DFT results

oxidative addition reaction RhH(CO)3 + Cl2 → RhHCl2(CO)3 in the gas phase / PW6B95-D3(BJ)//ωB97X-D3(BJ) (remark: the same calculation in ωB97M-V missed its lab check on transition metals' reaction enthalpies; the path may end in a higher isomer of the product) / 298 K reaction enthalpy: -198.0 kJ/mol
bare AlN(10-10), ordered monolayer of the amine C6H7N (R-NH2 → RNH2*, R = phenyl), 4.32 molecules per nm², 2 per cell / optB88-vdW on rev-vdW-DF2 geometries (remark: this kind of calculation missed its lab check; such changes were mostly too negative; protons moved, so the layer isn't quite the equation's product) / coating-induced vacuum level shift without band bending: -0.46 eV
β-trisilicon tetranitride (P6_3/m, hexagonal), oxygen-hydrogen pair (O(N)–H(i)), on N bonded to 3 Si at 1.74 Å on average, magnetization 0 μB per cell at charge -2 and 1 μB per cell at charge -3, not the lowest-energy form at charge -2 / DFT-HSE06 (remark: it has rearranged away from the named sites; one charge is never the lowest (negative U); the pair isn't bound at some charges; such energies were too low in their lab check) / E_opt (vertical), electron photoionization to the conduction band from charge -3: 1.50 eV / photon energy of vertical emission on hole capture at charge -3, if radiative: 4.26 eV
amorphous InGaZnO4 with 6.9 OH per nm², surface Zn atom (bonded to 4 O; 2.5 Å below the adsorbate-free surface's top heavy atom) beside the adsorbed product of the step O-AlEt2* + H2O → O-AlEt(OH)* + C2H6 (earlier: AlEt3 monomer binds at O-H and loses Et as C2H6), coverage 0.86 per nm² / r2SCAN ΔSCF on r2SCAN+rVV10 geometries (remark: its lab check passed, but had no case like this; one small patch, and a learned potential made the glass; the surface is metastable, as it has a lower form; its calibration, in a metal, may not carry over; the product may have lower forms) / Zn 2p3/2 binding energy (referenced to the vacuum level of the adsorbate-free surface, calibrated to one measured line): 1025.98 eV